Crystal; Symmetry; System; Theory; Inserted K per f.u.
NaWF6; C2/m; element: K; the filling of voids (a learned potential's choice of filling); 1
NaVF6; Fm-3m; element: K; the filling of voids (a learned potential's choice of filling); 1